{"formula": "D019 Rh3Mo", "xc": "r2SCAN meta-GGA", "remark": "not checked against measurements", "product of bulk resistivity and electron mean free path for current along a, with constant mean free path [×10⁻¹⁶ Ω m²]": 9.78, "ρ₀λ product along c (constant mean free path approximation) [×10⁻¹⁶ Ω m²]": 7.71, "direction-averaged ρ₀λ product (constant mean free path approximation) [×10⁻¹⁶ Ω m²]": 8.98}
{"formula": "Pb3La4", "sg": "I-43d, cubic", "case": "r2SCAN structure", "xc": "DFT (PBEsol)", "remark": "its Fermi surface is small, so slight doping could change this greatly; it has a gap, or nearly one, in some functional, so may be no metal", "ρ₀λ product (constant mean free path approximation) [×10⁻¹⁶ Ω m²]": 438}
{"formula": "Ni2TaTe2", "sg": "Pnma, orthorhombic", "case": "r2SCAN structure, axes b < a < c", "xc": "r2SCAN with spin–orbit coupling", "remark": "without dispersion, so weakly bound layers or chains may lie too far apart", "product of bulk resistivity and electron mean free path for current along a, with constant mean free path [×10⁻¹⁶ Ω m²]": 17.5, "ρ₀λ product along b (constant mean free path approximation) [×10⁻¹⁶ Ω m²]": 15.4, "ρ₀λ product along c (constant mean free path approximation) [×10⁻¹⁶ Ω m²]": 723, "resistivity × mean free path (constant MFP, based on direction-averaged conductivity) [×10⁻¹⁶ Ω m²]": 24.3}
{"formula": "Ir5Mg2B2As", "sg": "P4/mbm, tetragonal", "case": "r2SCAN structure", "xc": "r2SCAN with spin–orbit coupling", "product of bulk resistivity and electron mean free path for current along a, with constant mean free path [×10⁻¹⁶ Ω m²]": 42.5, "ρ₀λ product along c (constant mean free path approximation) [×10⁻¹⁶ Ω m²]": 10.4, "resistivity × mean free path (constant MFP, based on direction-averaged conductivity) [×10⁻¹⁶ Ω m²]": 21.0}
{"formula": "Hf2Al3", "sg": "Fdd2", "case": "r2SCAN structure, axes c < a < b", "xc": "LAK", "product of bulk resistivity and electron mean free path for current along a, with constant mean free path [×10⁻¹⁶ Ω m²]": 20.3, "ρ₀λ product along b (constant mean free path approximation) [×10⁻¹⁶ Ω m²]": 24.5, "ρ₀λ product along c (constant mean free path approximation) [×10⁻¹⁶ Ω m²]": 13.8, "resistivity × mean free path (constant MFP, based on direction-averaged conductivity) [×10⁻¹⁶ Ω m²]": 18.4}
{"formula": "Th3P4-type La3Se4", "case": "r2SCAN structure", "xc": "r2SCAN with spin–orbit coupling", "remark": "without dispersion, so weakly bound layers or chains may lie too far apart", "ρ₀λ product (constant mean free path approximation) [×10⁻¹⁶ Ω m²]": 26.2}
{"formula": "La4Si4I3", "sg": "C2/m", "case": "r2SCAN structure, axes b < c < a", "xc": "r2SCAN with spin–orbit coupling", "remark": "without dispersion, so weakly bound layers or chains may lie too far apart", "resistivity × mean free path (constant MFP, based on direction-averaged conductivity) [×10⁻¹⁶ Ω m²]": 78.1}
{"formula": "NbSiAs", "sg": "P4/nmm", "case": "r2SCAN structure", "xc": "r2SCAN with spin–orbit coupling", "product of bulk resistivity and electron mean free path for current along a, with constant mean free path [×10⁻¹⁶ Ω m²]": 49.3, "ρ₀λ product along c (constant mean free path approximation) [×10⁻¹⁶ Ω m²]": 64.6, "resistivity × mean free path (constant MFP, based on direction-averaged conductivity) [×10⁻¹⁶ Ω m²]": 53.5}